Computed values

HSE06 gives La2Cu3Ge in Pmm2 (on the lattice of La2Zn3Ge) a computed bandgap of 0.00 eV. BEEF-vdW gives LiTiPdIn in F-43m a computed bandgap of 0.48 eV.